First-principles data

compound; symmetry; system; functional; remark; result
HfTe2; P63mc; Ta substituting for Hf, 1 in 8; rVV10; doubtful; electronic DOS in a window of about ±0.4 eV centered on the Fermi energy 0.314 states/eV per atom
Pt5Se8Te2; P3m1; P substituting for Se (site 2 of 8), 1 in 32; DFT (LDA); -; electronic DOS in a window of about ±0.4 eV centered on the Fermi energy 0.321 states/eV per atom
MoNi2Al; P4/mmm; Mn substituting for Mo, 1 in 8; DFT-r2SCAN; -; "electronic DOS in a window of about ±0.4 eV centered on the Fermi energy 0.700 states/eV per atom; near-EF spin polarization -4.31 %; total spin magnetic moment of the cell 3.271 Bohr magnetons; largest on-site spin moment 3.677 Bohr magnetons"
Ti3Cr2C2N3; R-3m; -; r2SCAN+rVV10; -; "electronic DOS in a window of about ±0.4 eV centered on the Fermi energy 0.244 states/eV per atom; near-EF spin polarization -11.07 %; largest on-site spin moment 2.341 Bohr magnetons"
Ca2Rh3Zn; R-3m; neutral Zn-on-Rh antisite (Zn_{Rh}), simulation box of 24 atoms; DFT-HSE06; -; electronic DOS in a window of about ±0.4 eV centered on the Fermi energy 0.397 states/eV per atom
Sc4Si3; I-43d; -; DFT-HSE06; -; electronic DOS in a window of about ±0.4 eV centered on the Fermi energy 0.368 states/eV per atom
MgPd5Te; P4/mmm; I substitutional on Te (I_{Te}), 1/4 substitution; r2SCAN+SOC; -; electronic DOS in a window of about ±0.4 eV centered on the Fermi energy 0.325 states/eV per atom
SrCo2PAs; I4mm; -; DFT (LDA); -; "electronic DOS in a window of about ±0.4 eV centered on the Fermi energy 0.790 states/eV per atom; near-EF spin polarization 6.15 %; largest on-site spin moment 0.182 Bohr magnetons"
Nb5Sn; C2/m; Sb substitutional on Sn (Sb_{Sn}), 1/4 substitution; DFT-PBEsol; -; electronic DOS in a window of about ±0.4 eV centered on the Fermi energy 0.856 states/eV per atom
ScHf2Pt9; P4/mmm; Zr substitutional on Hf (Zr_{Hf}), 1/8 substitution; DFT-PBEsol; doubtful; electronic DOS in a window of about ±0.4 eV centered on the Fermi energy 0.370 states/eV per atom
ZrTiCu2Si4; P4mm; neutral vacant Si site (Va_{Si}) (next to 4 Si, 2 Ti and 2 Zr), simulation box of 32 atoms; r2SCAN+SOC; -; electronic DOS in a window of about ±0.4 eV centered on the Fermi energy 0.415 states/eV per atom
Ge2Si5C5; P3m1; neutral Si self-interstitial (Si_{i}), simulation box of 48 atoms; r2SCAN+SOC; -; electronic DOS in a window of about ±0.4 eV centered on the Fermi energy 0.092 states/eV per atom